First-principles data

crystal; space group; theory; result
Gd3AsS5Cl2; Cc; r²SCAN; "average QTAIM charge of Gd 2.00 e; average QTAIM charge of As 0.82 e; average QTAIM charge of S -1.06 e; average QTAIM charge of Cl -0.75 e"
CsUO₃Cl; P2₁/m; r²SCAN; "average QTAIM charge of Cs 0.90 e; average QTAIM charge of U 2.98 e; average QTAIM charge of O -1.05 e; average QTAIM charge of Cl -0.74 e"
RbCrVS₃; P2₁/m; r²SCAN; "average QTAIM charge of Rb 0.83 e; average QTAIM charge of Cr 1.16 e; average QTAIM charge of V 1.40 e; average QTAIM charge of S -1.13 e"
Fr₂Hg₂F₇; C2/m; r²SCAN; "average QTAIM charge of Fr 0.95 e; average QTAIM charge of Hg 1.43 e; average QTAIM charge of F -0.68 e"
Zr₄CuSi₄; C2/m; r²SCAN; "average QTAIM charge of Zr 1.37 e; average QTAIM charge of Cu -0.58 e; average QTAIM charge of Si -1.22 e"
SrPt₂Zn; R3̄m; r²SCAN; "average QTAIM charge of Sr 1.38 e; average QTAIM charge of Pt -0.89 e; average QTAIM charge of Zn 0.40 e"
Na2NHSO3; Pccn; r²SCAN; "average QTAIM charge of Na 0.89 e; average QTAIM charge of N -1.62 e; average QTAIM charge of H 0.36 e; average QTAIM charge of S 3.88 e; average QTAIM charge of O -1.47 e"
La₂Pt₃ZnSi₄; P4̄m2; r²SCAN; "average QTAIM charge of La 1.60 e; average QTAIM charge of Pt -1.76 e; average QTAIM charge of Zn 0.13 e; average QTAIM charge of Si 0.49 e"